Computed values

Cl-modified Si(100) (5.1 Cl atoms/nm² added to the clean p(2×2) buckled-dimer surface), recoil ejection of SiCl from the surface, outward momentum normal to the surface imparted to the entire SiCl moiety, attached via 3 Si–Si bonds with its Si lying 1.94 Å beneath the topmost atom, 1.18 nm² simulation cell, 0 K
functional: r²SCAN
remark: Bader's method divides the host's own bonds unreliably
Bader charge of the kicked Si (before the kick): 0.70 e
mean Bader charge of the Si bonded to it (before the kick): 0.23 e

a-SiO2 with a surface OH coverage of 4.1 per nm², reaction SiMe(NMe2)3 → SiC7H21N3(H)* (in which the surface's O-H bond parts, with what it took from the surface in brackets; SiMe(NMe2)3 = tris(dimethylamino)(methyl)silane), 1.45 nm² supercell, gas pressure 10 Pa
functional: transition-state theory on rev-vdW-DF2//r²SCAN+rVV10
remark: this method missed its lab check on sticking probabilities; one patch of a glass that a learned potential made; the adsorbed and transition states count from slightly different forms of the surface; the reference surface relaxed to a lower form; the slab has a lower form
Arrhenius activation energy of the reaction from the adsorbed state (250 °C): 0.22 eV
log10 of the rate constant of the reaction from the adsorbed state in s⁻¹ (250 °C): 12.0
log10 of the forward rate per site in s⁻¹, ignoring the reverse reaction (250 °C): 4.2

W(110)/m-HfO2(010)/W(110) MIM structure with 5.6 added oxygen atoms per nm², W atom (bonded to 2 O at 2.08 to 2.09 Å and 9 W at 2.70 to 3.23 Å; bonded to the added O; in the electrode's outer plane) at interstitial O (1.5 Å into the monoclinic HfO2(010) from the electrode's outer plane) in a stack
functional: r²SCAN ΔSCF
remark: atoms' shifts narrowly missed their lab check; one small model of the interface
core-level W 4f binding-energy shift (relative to the same atom without the defect): 0.40 eV

monoclinic HfO2 (P21/c), Si–N complex (Si_Hf–N_i), charge 0, spin 1/2, about C1 symmetry, nucleus: O with 1 Si at 1.68 Å and 2 Hf at 2.14 to 2.20 Å, 2.68 Å from the atom with the most spin
functional: PBEsol on HSE06 geometries
remark: this charge is never the stable one
isotropic ¹⁷O hyperfine coupling a: -4.10 MHz
axial ¹⁷O hyperfine coupling b (A∥ = a + 2b): -2.87 MHz
quadrupole coupling eQVzz/h of ¹⁷O: -3.42 MHz
net spin on the atom (in its Voronoi cell): 0.017 electrons

gas-phase dissociation Pd(allyl)H⁺ (rearranged) → Pd(allyl) + H⁺
functional: ωB97M-V//ωB97X-D3(BJ)
remark: not checked against measurements; unsure, as CCSD(T) disagrees
dissociation energy at 0 K: 9.51 eV

the fcc Cu(111) / hcp Ru(0001) junction, listed from the bottom up, matched at 16:13 surface cells, strained by up to 1.9%, each crystal's close-packed rows turned from the last one's by 14°
functional: PBEsol
remark: the same calculation in r2SCAN missed its lab check; an idealized interface
work of adhesion (between the lower Cu and the upper Ru): 3.67 J/m²

AlNaSi (P4/nmm), relaxed using the r2SCAN functional
functional: LAK + Boltzmann transport with a constant relaxation time
remark: the same calculation in r2SCAN missed its lab check on Hall coefficients for a constant mean free path; a component's sign depends on the scattering that is assumed; so anisotropic that a polycrystal's value can lie far from the mean
ordinary weak-field Hall coefficient at 295 K (negative if electron-like) (field along a): 135 ×10⁻¹⁰ m³/C
ordinary weak-field Hall coefficient at 295 K (negative if electron-like) (field along c): -87.3 ×10⁻¹⁰ m³/C
ordinary weak-field Hall coefficient at 295 K (negative if electron-like) (averaged over directions): 60.8 ×10⁻¹⁰ m³/C

amorphous InGaZnO4 generated with a cooling rate of 270 K/ps, Ga atom (bonded to 4 O; 2.78 Å from the defect) at interstitial H (charge -1; as H on metal; nearest metals Ga at 1.6 Å, Ga at 2.2 Å, In at 2.2 Å, Ga at 2.8 Å and Zn at 3.0 Å)
functional: r²SCAN
remark: such values missed their lab check; a learned potential made the glass; usually not the lowest form at this charge; the sign means little, as η is near 1
quadrupole coupling C_Q of ⁷¹Ga: -14.0 MHz
field-gradient asymmetry η: 0.96

(CH3)3CN(a) → CH3C(CH2)(CH3)N(a) + H(a) on the Al-terminated (110) face of Al3Ta
functional: rev-vdW-DF2
remark: not checked against measurements
reaction energy (each species adsorbed separately): 0.88 eV

Ga2O3 with an amorphous structure, Ga atom (neighbours O at 1.87, 1.89, 1.89 and 2.01 Å; nearest metal Ga at 2.86 Å; 1.73 Å from the defect) at an O vacancy (charge +1; the missing O was bonded to 3 Ga; nearest metals Ga at 1.7 Å, Ga at 1.9 Å, Ga at 2.4 Å, Ga at 3.3 Å and Ga at 3.6 Å)
functional: r²SCAN
remark: not checked against measurements; a learned potential made the glass; this method's Ga and In couplings were 30 to 70% too small in two measured radicals; the isotropic part lacks core polarization; this form is never the stable one in HSE06
isotropic ⁶⁹Ga hyperfine coupling: 1000 MHz
principal ⁶⁹Ga hyperfine value (smallest in size): 960 MHz
principal ⁶⁹Ga hyperfine value (middle in size): 964 MHz
principal ⁶⁹Ga hyperfine value (largest in size): 1076 MHz

3C-SiC, vanadium substitutional on Si, charge state +1
functional: r²SCAN
distance from V to C (the 4 nearest C): 1.92 Å
stretching force constant between V and C (the 4 nearest C): 12.9 eV/Å²

amorphous gallium zinc oxide (1:2 Ga:Zn) with one O replaced by F, at an O site with original bond lengths of 1.83 and 1.85 Å (Ga–O) and 1.99 Å (Zn–O)
functional: HISS
remark: a learned potential made the glass; not checked against measurements; one site in one model
transition level below conduction band (+1/-1): -0.24 eV

Si46N32C26H28 model of a-SiCN:H at 21 at% H, one Xe atom, at the bottleneck in one glass model, encircled by 11 Si, 5 C and 6 N atoms, centred 1.83 Å from the closest atom of the undistorted host, tightest contact 2.49 Å from guest Xe to host H
functional: r²SCAN on r²SCAN+rVV10 geometries
remark: not checked against measurements; the glass is a bond-switching model
barrier to permeation (highest point of the easiest path through the glass, relative to the free gas): 2.05 eV

pair of neutral V and Nb atoms in vacuum, lowest-energy state found, zero impact parameter, as a function of c.m. collision energy
functional: scalar-relativistic r²SCAN
remark: not checked against measurements
distance of closest approach (at 300 eV): 0.799 Å
distance of closest approach (at 1000 eV): 0.581 Å
distance of closest approach (at 3000 eV): 0.4004 Å

zinc blende GaN doped with 25% Sc on the cation sites, stress-free, Ga36Sc12N48 SQS supercell, one configuration
functional: LDA
remark: not checked against measurements
energy relative to the wurtzite phase: 56.1 meV per formula unit

Al0.67Sc0.33N (wurtzite, bulk), ordered alloy with zigzag chains of the rarer cation, at +2% biaxial strain in its (0001) plane
functional: r²SCAN+rVV10
remark: not checked against measurements
calculated band gap: 2.73 eV

the gas-phase ion-pair formation e⁻ + Rh(SiH3)(CO) → Rh(CO)⁺ + SiH3⁻ + e⁻
functional: r²SCAN-D4//ωB97X-D3(BJ)
remark: not checked against measurements
thermochemical threshold energy at 0 K: 9.65 eV

amorphous In-Ga-Zn oxide (In:Ga:Zn = 4:2:3), O atom (bonded to 1 In, 1 Ga and 1 Zn; 3.31 Å from the defect) at an O vacancy holding one H (charge +1; as H on metal; the missing O was bonded to 2 In and 1 Ga; nearest metals Ga at 1.7 Å, In at 2.2 Å, In at 2.3 Å, Zn at 2.7 Å and Zn at 3.5 Å)
functional: r²SCAN
remark: such values missed their lab check; a learned potential made the glass
quadrupole coupling C_Q of ¹⁷O: 6.22 MHz
field-gradient asymmetry η: 0.19

the gas-phase reaction CH3C(O)NCH2 → CH3CO + CH2N
functional: a collision-limit estimate on CCSD(T)//PBE0-D3(BJ) with Lindemann falloff
remark: not checked against measurements
log10 of an upper bound on the rate constant in s⁻¹ (300 °C, in 100 Pa of N2): -9.0

a-Al2O3 with a surface OH coverage of 7.2 per nm², reaction [C5HF6O2]* + MoCl5 → Cl* + [C5HF6O2]MoCl4 at a full inhibitor layer of hexafluoroacetylacetone (enol) (bound by Hhfac + OH* → C5HO2F6* + H2O; 2.7 per nm²), less one molecule per cell,, A = 1.11 nm² per cell
functional: HSE06-D3(BJ)//r²SCAN+rVV10
remark: not checked against measurements; from a constrained structure, not a true saddle; one patch of a glass that a learned potential made; the slab has a lower form; the true top may be higher
transition-state energy (relative to the separated reactants): 0.67 eV
activation barrier (from the adsorbed state): 1.52 eV

m-ZrO2, O interstitial (O_i), charge +1, spin 1/2, about C1 symmetry, nucleus: Zr with 8 O at 2.05 to 2.79 Å, 2.79 Å from the atom with the most spin
functional: PBEsol on HSE06 geometries
remark: this charge is never the stable one
quadrupole coupling eQVzz/h of ⁹¹Zr: -34.5 MHz
net spin on the atom (in its Voronoi cell): 0.001 electrons

amorphous In-Ga oxide (In:Ga = 1:1), Ga atom (bonded to 4 O; 3.86 Å from the defect) at an O vacancy holding one H (charge -1; as H on metal; the missing O was bonded to 3 In and 1 Ga; nearest metals In at 2.0 Å, Ga at 2.1 Å, In at 2.2 Å, In at 2.4 Å and Ga at 3.2 Å)
functional: r²SCAN
remark: not checked against measurements; a learned potential made the glass; it may ionize in a larger cell; metals trap two of the electrons, and in HSE06 such forms are almost never as stable as charge +1; without the cell's charged background, about 0.2 eV higher per unit of positive charge; with the core hole its sign may differ
initial-state Ga 1s binding-energy shift (relative to its element's mean in the defect-free film): -0.27 eV
initial-state Ga 1s binding-energy shift (relative to the same atom without the defect): -0.03 eV

gas-phase dissociation MoOCl(NMe2) → MoO(NMe2) + Cl
functional: ωB97M-V//ωB97X-D3(BJ)
remark: not checked against measurements; a ground state's spin is unsure
bond dissociation energy at 0 K: 4.48 eV

C2H2_ads → 2 CH_ads on TiSi(210) (Si termination, b < c < a)
functional: optB88-vdW//rev-vdW-DF2
remark: not checked against measurements
reaction energy (each species adsorbed separately): 0.38 eV